First-principles data

## MoC2 (P6222)
MACE-MPA-0 (machine-learned potential) results
E_f: 1.24 eV/atom